When As substituting for O (4-fold site) in A-type Y2O3 (space group P-3m1) (5.56% As) is calculated with r2SCAN, the net spin moment of the cell is 1 μB and the largest spin moment on one atom is 0.418 μB.
We ran HSE06 on RbS₂Sb (space group P1̄) and found that its formation energy is -0.79 eV per atom.
When the (100) surface of MgLaGa2Al (space group I-4m2) (8.6 Å film) is calculated with v2-sregTM, the density of states within about 0.2 eV of the Fermi level is 0.558 states/eV per atom.
We ran PET-OMAD-S (machine-learned potential) on RhY₃ (space group Pnma) and found that its formation energy is -0.50 eV per atom.
When a MoPt₂(100) slab (space group Immm) (d_slab = 9.6 Å) is calculated with PBEsol, the calculated band gap is 0.00 eV.
When Fe₂Ru₄Si₃Ti₃ (space group Imm2) is calculated with HISS+SOC (remark: doubtful), the mean electron effective mass is 0.43 electron masses.
We ran r2SCAN on a neutral tellurium vacancy (VTe) (next to 4 Hg) in ordered Cd₀.₂₅Hg₀.₅Zn₀.₂₅Te (space group R3m) (cell size N_atoms = 32) and found that its mean outward shift of the defect site's first shell of neighbours is -0.506 Å and its largest shift of a host atom is 1.171 Å.
When a hafnium atom occupying a zirconium lattice site (HfZr) in AlScZr₂ (space group P4/mmm) (6.25% Hf doping) is calculated with optPBE-vdW, the density of states within about 0.4 eV of the Fermi level is 0.994 states/eV per atom.
When a neutral Si-on-V antisite in MgVSiO5 (space group Cc) (32-atom cell) is calculated with MGGAC, the net spin moment of the cell is 3.001 μB and the largest spin moment on one atom is 1.039 μB.
We ran r2SCAN on an anti-Ruddlesden-Popper I₂Na₄O(100) slab (d_slab = 4.6 Å) and found that its surface energy is 0.29 J/m².
When Hg2SnGeAsP3 (space group P1) is calculated with PBEsol, the volume is 24.3 Å³ per atom.
We ran HSE12s on a K₂O₇W₂(010) slab (space group P2₁/c) (d_slab = 20.6 Å) and found that its calculated band gap is 3.84 eV.
We ran vdW-DF2 on a neutral Ir vacancy (site 2 of 3) in Ir3RhAl6 (space group P3m1) (30-atom cell, from the pure elements) and found that its formation energy is 1.43 eV.
When an ordered InP₀.₅As₀.₅(010) slab (space group Cm) (d_slab = 8.5 Å) is calculated with LDA, the electron affinity is 4.15 eV.
When Ga substituting for Si (next to 2 Ge and 2 Si) in SnGe3Si6 (space group I-4m2) (1 in 30) is calculated with LDA (remark: doubtful: it includes the strain energy of another functional's geometry), the substitution energy is 0.17 eV.
We ran r2SCAN on a zinc atom occupying a boron lattice site in monoclinic GaAlBN3 (space group P2_1) (1 in every 6 substituted) and found that its lattice constant a is 5.158 Å, its lattice constant b is 4.846 Å, its lattice constant c is 5.172 Å, its mean distance from the doped site to its 4 nearest neighbours is 1.926 Å and its change in volume per atom is 4.063 %.
When AlS₄SrV (space group P4/nbm) is calculated with PBEsol, the elastic constant C44 is 9.78 GPa, the largest spin moment on one atom is 1.678 μB, the Poisson's ratio (Hill average) is 0.310, the longitudinal speed of sound in a polycrystal is 4.409 km/s, the transverse speed of sound in a polycrystal is 2.313 km/s and the elastic Debye temperature is 271.0 K.
When an indium atom occupying a palladium lattice site (InPd) in Al₂PdTi₃ (space group Cmmm) (substituted fraction x = 1/6) is calculated with MS0, the density of states within about 0.4 eV of the Fermi level is 0.896 states/eV per atom.
When the (100) surface of La3Mn2N5 (space group Immm) (5.4 Å film) is calculated with r2SCAN (remark: not the ground state), the net magnetic moment is 0.51 μB per atom.
When Fe₄Ge (space group I4/m) is calculated with r2SCAN, the density of states within about 0.2 eV of the Fermi level is 0.544 states/eV per atom, the spin polarisation near the Fermi level is -29.99 % and the largest spin moment on one atom is 2.508 μB.
When a neutral platinum vacancy (VPt) (next to 6 Cu and 6 Pt) in Cu₂Pt₃ (space group P4/m) (cell size N_atoms = 30) is calculated with TM, the density of states within about 0.4 eV of the Fermi level is 0.908 states/eV per atom.
We ran r2SCAN on a LaPt₃Sb(100) slab (space group I4mm) (d_slab = 8.3 Å) and found that its calculated band gap is 0.00 eV.
We ran r2SCAN on a CrZnZr₂(110) slab (space group P4/mmm) (d_slab = 9.2 Å) and found that its mean distance to the nearest neighbour is 2.757 Å, its distance between the film's outermost nuclei is 7.178 Å and its shortest distance between two atoms is 2.717 Å.
We ran HSE06+D3(BJ) on a neutral S vacancy (next to 2 Sn and 1 Ti) in TiSnTaS6 (space group Cm) (27-atom cell, from the pure elements) (remark: doubtful: it includes the strain energy of another functional's geometry) and found that its formation energy is 1.78 eV.
We ran HSE06 on the (010) surface of YAgSi (space group Pnma) (8.3 Å film) and found that its work function is 3.74 eV.
We ran r2SCAN on a lead atom occupying a germanium lattice site (PbGe) in CuAl2-type FeGe₂ (substituted fraction x = 1/16) and found that its lattice constant a is 6.021 Å, its lattice constant c is 4.961 Å, its mean distance from the doped site to its 15 nearest neighbours is 3.011 Å and its change in volume per atom is 4.306 %.
When Sc3AsTe3 (space group P21/m) is calculated with AM05, the density of states within about 0.4 eV of the Fermi level is 0.224 states/eV per atom.
When a neutral aluminum-on-antimony antisite (AlSb) (site 2 of 2) in ordered AlP₀.₄Sb₀.₆ (space group I4̄m2) (cell size N_atoms = 50) is calculated with TPSSh, the calculated widest gap near the Fermi level is 0.665 eV, the calculated gap between filled and empty levels is 0.665 eV, the net spin moment of the cell is 2 μB and the largest spin moment on one atom is 0.194 μB.
We ran SOGGA11 on a neutral cesium-on-potassium antisite (CsK) in Cs₄CuKO₂Se (space group P4/mmm) (36-atom supercell, elemental reference states) (remark: doubtful: it includes the strain energy of another functional's geometry) and found that its formation energy is 0.82 eV.
When a MoNbW₄(100) slab (space group C2/m) (d_slab = 15.5 Å) is calculated with HSE06, the calculated band gap is 0.00 eV.
We ran HSE06 on P substituting for Mg in NiAs-type MgTe (space group P63/mmc) (1 in 24) (remark: doubtful: it includes the strain energy of another functional's geometry) and found that its substitution energy is 4.41 eV.
We ran r2SCAN on an O₃ReSr(100) slab (space group C2/m) (d_slab = 12.3 Å) and found that its ionization potential is 3.30 eV.